Computed values

PBEsol on HSE06 geometries gives Ga on Zr's site next to N on O's site in monoclinic ZrO2 [P21/c] (charge +3, spin 1/2, on the O site with 3 Zr at a mean 2.09 Å, about C1 symmetry, nucleus: Zr with 7 O at 2.03 to 2.43 Å, 3.44 Å from the atom with the most spin) (remark: the isotropic part lacks core polarization) an anisotropic component (A∥ − A_iso)/2 of the ⁹¹Zr hyperfine tensor of -1.32 MHz.

DD-PBE0 on HSE06 geometries gives Si-site Al paired with O-site N in zirconium silicate [I41/amd] (charge +3, spin 1/2, about C1 symmetry, nucleus: Zr with 8 O at 2.08 to 2.65 Å, 3.44 Å from the atom with the most spin) (remark: the isotropic part lacks core polarization) an anisotropic component (A∥ − A_iso)/2 of the ⁹¹Zr hyperfine tensor of -1.65 MHz.

HSE predicts that Si-site Ge paired with Si-site Zr in α-quartz silica (charge -1, spin 1/2, about C1 symmetry, nucleus: Zr with 5 O at 1.92 to 2.57 Å, part of the defect, 3.15 Å from the atom with the most spin) (remark: a lower, rearranged state exists; the isotropic part lacks core polarization) has an anisotropic component (A∥ − A_iso)/2 of the ⁹¹Zr hyperfine tensor of -0.29 MHz.

HSE predicts that Hf-site La paired with Hf-site W in ordered Hf0.5Zr0.5O2 [Pc] (polar orthorhombic phase, Hf and Zr in alternate (001) planes, charge -1, spin 1, about C1 symmetry, nucleus: Zr with 7 O at 2.03 to 2.26 Å, 3.45 Å from the atom with the most spin) (remark: hardly checked against measurements for such a metal; the isotropic part lacks core polarization) has an anisotropic component (A∥ − A_iso)/2 of the ⁹¹Zr hyperfine tensor of -0.34 MHz.

HSE gives Al-site C paired with Al-site Zr in α-alumina [R-3c] (charge +1, spin 1/2, about C3 symmetry, nucleus: Zr with 6 O at 2.00 to 2.10 Å, part of the defect, 3.07 Å from the atom with the most spin) (remark: this charge is never the stable one; the isotropic part lacks core polarization) an anisotropic component (A∥ − A_iso)/2 of the ⁹¹Zr hyperfine tensor of -0.44 MHz.

r2SCAN on HSE06 geometries predicts that Hf on Al's site next to Zr on Al's site in wurtzite AlN [P63mc] (charge 0, spin 1, about Cs symmetry, nucleus: Zr with 5 N at 2.09 to 2.79 Å, part of the defect and with the most spin) (remark: hardly checked against measurements for such a metal; the ground state is unsure; the orbital term is left out, and may be large; the isotropic part lacks core polarization; in a test radical the isotropic part was over 25% off the all-electron value) has an anisotropic component (A∥ − A_iso)/2 of the ⁹¹Zr hyperfine tensor of -7.64 MHz.

PBEsol on HSE06 geometries predicts that a Zr substitutional in cubic diamond (carbon) (charge -1, spin 1/2, about D2d symmetry, nucleus: Zr with 12 C at 1.93 to 2.60 Å, part of the defect and with the most spin) (remark: hardly checked against measurements for such a metal; the orbital term is left out, and may be large; the isotropic part lacks core polarization) has an anisotropic component (A∥ − A_iso)/2 of the ⁹¹Zr hyperfine tensor of 13.1 MHz.

HSE predicts that Hf-site Zr paired with interstitial O in m-hafnium oxide (charge +1, spin 1/2, about C1 symmetry, nucleus: Zr with 8 O at 2.10 to 2.29 Å, part of the defect, 2.18 Å from the atom with the most spin) (remark: this charge is never the stable one; the isotropic part lacks core polarization) has an anisotropic component (A∥ − A_iso)/2 of the ⁹¹Zr hyperfine tensor of -0.30 MHz.

r2SCAN on HSE06 geometries predicts that Zr on La's site next to interstitial H in hexagonal La2O3 [P-3m1] (charge +1, spin 1/2, about C1 symmetry, nucleus: Zr with 5 O at 2.05 to 2.22 Å and 1 H at 2.42 Å, part of the defect, 2.42 Å from the atom with the most spin) (remark: hardly checked against measurements for such a metal; this charge is never the stable one; the orbital term is left out, and may be large; the isotropic part lacks core polarization; in a test radical the isotropic part was over 25% off the all-electron value) has an anisotropic component (A∥ − A_iso)/2 of the ⁹¹Zr hyperfine tensor of -18.0 MHz.